Y2Ir5B2 (R-3m) by r2SCAN meta-GGA => reflectivity (450 nm) 54 %, reflectivity (550 nm) 59 %, reflectivity (633 nm) 57 %, reflectivity (650 nm) 56 %
AlCuNi2 (Fm-3m, no. 225) by r2SCAN meta-GGA => reflectivity (450 nm) 50 %, reflectivity (550 nm) 56 %, reflectivity (633 nm) 60 %, reflectivity (650 nm) 60 %
TiTaMo (Cmcm) by r2SCAN meta-GGA => reflectivity (450 nm) 51 %, reflectivity (550 nm) 55 %, reflectivity (633 nm) 62 %, reflectivity (650 nm) 63 %
PtNi2Fe5 (I4/mmm, no. 139) by r2SCAN meta-GGA => reflectivity (450 nm) 56 %, reflectivity (550 nm) 61 %, reflectivity (633 nm) 62 %, reflectivity (650 nm) 62 %